First-principles data

[PBEsol] tetragonal Al₃Ti₂ (space group P4/m, tetragonal), (110) face, 13.3 Å thick film: density of states N(E) averaged over approximately EF ± 0.2 eV = 0.837 states/eV per atom
[r²SCAN] Pd7AlGe2 (space group I4/mmm), As substituting for Ge, 1 in 6: cell length a = 3.996 Å, unit-cell parameter c = 19.58 Å, doped-site bond distance d_avg, averaged over the 8 nearest neighbours = 2.505 Å, volumetric strain based on volume per atom = 0.197 %
[HSEsol] cubic Ni₂Mg (space group Fd-3m, cubic), Mn replacing Ni (MnNi), 1 of 16 replaced (remark: doubtful): total spin magnetic moment of the cell = 12.42 Bohr magnetons
[HSE03] La2Sb (space group P4/nmm), (101) surface, 8.2 Å film (remark: doubtful: it includes the strain energy of another functional's geometry): specific surface energy = 0.93 J/m^2
[r²SCAN] cubic Ga₃AlCu₄Ir₄Zr₄ (space group P-43m, cubic): ΔHf = -0.61 eV/atom
[PBEsol] Ti2Fe (space group I4/mmm): density of states N(E) averaged over approximately EF ± 0.2 eV = 1.156 states/eV per atom, mean carrier speed at the Fermi energy = 2.466 10⁵ m/s
[vdW-DF-C09] hexagonal NbS₂ (space group P-6m2, hexagonal), 2D sheet, 3-layer-thick film: cleaving energy = 0.57 J/m^2
[HSE06] Pt₆Cr₂B, (111) thin film, roughly 14 angstroms thick, using the ordered phase's crystallographic axes: WF = 5.63 eV